DFT results

Li2MgS4Si (Pmn21, #31) by r²SCAN → reflectance at 58.4 nm by TDDFT 6.0 %, reflectance at 30.4 nm by TDDFT 0.14 %, depth of absorption at 58.4 nm by TDDFT 25.7 nm, depth of absorption at 30.4 nm by TDDFT 462.2 nm, depth of absorption at 30.4 nm over that at 58.4 nm 18.0
AuSn4 (P4/mcc, #124) by GGA-PBE → magnetic moment 0.00 μB/atom